Simulation summary

Formula, System, Method, Remark, ΔE_diss(0 K) [eV]
the gas-phase dissociation ClO⁺ → O + Cl⁺, -, ωB97M-V//ωB97X-D3(BJ), not checked against measurements, 4.95
gas-phase reaction Co(SiCl3)⁻ → Co + SiCl3⁻, -, ωB97M-V//ωB97X-D3(BJ), not checked against measurements; a ground state's spin is unsure, 1.33
the gas-phase dissociation GaCl3(NH3)⁻ (in loosely held pieces) → GaCl2(NH3)⁻ (as loosely held pieces) + Cl, -, ωB97M-V//ωB97X-D3(BJ), not checked against measurements, 2.91
gas-phase dissociation Mo(NtBu)2Br⁻ → Mo(NtBu)Br⁻ + NtBu, -, ωB97M-V//ωB97X-D3(BJ), not checked against measurements; far from the other functionals, 4.67
the gas-phase dissociation HfCl(NH2)3⁻ → Hf(NH2)3⁻ + Cl, -, ωB97M-V//ωB97X-D3(BJ), not checked against measurements; the ion is at best metastable; a dipole-bound anion wouldn't show in this basis, 4.98
gas-phase dissociation GeMe3(SiH3)⁺ → GeMe2(SiH3)⁺ + CH3, -, ωB97M-V//ωB97X-D3(BJ), not checked against measurements, 1.22
"anion dissociation (MgBr(OH)⁻ → Mg(OH) + Br⁻, gas phase)", -, ωB97M-V//ωB97X-D3(BJ), not checked against measurements, 1.57
the gas-phase dissociation AsH2I⁺ → AsHI + H⁺, -, ωB97M-V//ωB97X-D3(BJ), not checked against measurements; the ion may have a lower form, 7.04
gas-phase dissociation WF5(NHtBu)⁻ → WF4(NHtBu) + F⁻, -, ωB97M-V//ωB97X-D3(BJ), not checked against measurements, 3.68
gas-phase dissociation Ta(NtBu)(OH)⁻ → Ta(OH) + NtBu⁻, -, ωB97M-V//ωB97X-D3(BJ), not checked against measurements, 6.64
gas-phase dissociation Mg(OMe)⁻ → Mg + OCH3⁻, -, ωB97M-V//ωB97X-D3(BJ), not checked against measurements, 2.02
"anion dissociation (ZrF3⁻ → ZrF2 + F⁻, gas phase)", -, ωB97M-V//ωB97X-D3(BJ), not checked against measurements; a ground state's spin is unsure, 4.61
Ru(CO)2⁺ formation from gaseous RuBr(CO)2⁺ by neutral loss of Br, -, ωB97M-V//ωB97X-D3(BJ), not checked against measurements, 2.06
TiFCl3⁺ → Cl⁺ + TiFCl2 in the gas phase, -, ωB97M-V//ωB97X-D3(BJ), not checked against measurements, 5.21
gas-phase reaction Si(SiCl3)⁻ → Si⁻ + SiCl3, -, ωB97M-V//ωB97X-D3(BJ), not checked against measurements, 3.87
gas-phase dissociation SiHMeCl⁻ → SiHCl⁻ + CH3, -, ωB97M-V//ωB97X-D3(BJ), not checked against measurements, 3.01
the gas-phase dissociation GeMe2(SiH3)⁺ → GeMe2⁺ + SiH3, -, ωB97M-V//ωB97X-D3(BJ), not checked against measurements, 3.26
"anion dissociation (GaCl(PH3)⁻ → Ga(PH3) + Cl⁻, gas phase)", -, ωB97M-V//ωB97X-D3(BJ), not checked against measurements, 1.31
CF3NO⁻(g) → CF3⁻(g) + NO(g), parent molecule: trifluoronitrosomethane, ωB97M-V//ωB97X-D3(BJ), not checked against measurements, 1.69
reaction ZnCl2(OH2)⁺(g) → ZnCl2(g) + H2O⁺(g), -, ωB97M-V//ωB97X-D3(BJ), not checked against measurements, 2.62
the gas-phase dissociation CH2CN⁺ → CH2C + N⁺, parent molecule: cyanomethyl radical, ωB97M-V//ωB97X-D3(BJ), not checked against measurements, 10.69
gas-phase dissociation tfac⁻ → CH3C(O)CHCO⁻ + CF3, parent molecule: the neutral radical of the trifluoroacetylacetonato ligand, ωB97M-V//ωB97X-D3(BJ), not checked against measurements, 3.97
the gas-phase dissociation BiH⁺ → Bi⁺ + H, -, ωB97M-V//ωB97X-D3(BJ), not checked against measurements; an atom's spin-orbit lowering may be too small, 1.45
the gas-phase dissociation AcOMe⁻ (in loosely held pieces) → CH3C(O)OCH2⁻ + H, parent molecule: methyl acetate, ωB97M-V//ωB97X-D3(BJ), not checked against measurements; the ion is at best metastable, 3.26